Computed values

VAgSb (space group P4/nmm) by r²SCAN + SOC => m$_{orb}$(Sb) for M ∥ c -0.007 Bohr magnetons, orbital moment of V for a-axis magnetisation -0.010 Bohr magnetons, orbital moment of Sb for a-axis magnetisation -0.003 Bohr magnetons
MnFe$_2$AlC (space group C2/m) by r²SCAN + SOC => magnetic anisotropy constant K 0.95 MJ/m³, magneto-crystalline anisotropy energy E$_{MCA}$ 0.11 meV per magnetic atom
Zr$_{3}$Te (space group I$\bar{4}$, no. 82) by r²SCAN => bulk modulus 111 GPa
InAu$_{2}$Sr$_{2}$ (space group P4/mbm, no. 127) by r²SCAN => main component V$_{zz}$ of the EFG tensor at Au 26.3 ×10²¹ V/m², electric field gradient asymmetry η at the gold nucleus 0.38